compound & system & method & remark & thermodynamic charge-state transition energy (+3/+2) from the valence band top of In0.5Ga0.5As [eV] & depth of the (+3/+2) level below the In0.5Ga0.5As conduction band minimum [eV] & (+3/+2) charge transition level above the a-Al2O3 VBM [eV] & Ec − E(+3/+2), amorphous Al2O3 [eV] & thermodynamic charge-state transition energy (0/-1) from the valence band top of In0.5Ga0.5As [eV] & depth of the (0/-1) level below the In0.5Ga0.5As conduction band minimum [eV] \\
\hline
arsenic vacancy near the interface of (110)-oriented In0.5Ga0.5As with Al2O3 & 9.1 Å deep in In0.5Ga0.5As, measured from interface 2 (lower (110) face of In0.5Ga0.5As against Al2O3), 2 Ga + 2 In neighbours & DFT-HSE06 & one site in one model; a metastable level; this method missed its lab check & 0.05 & 0.47 & 3.42 & 2.01 & 0.50 & 0.02 \\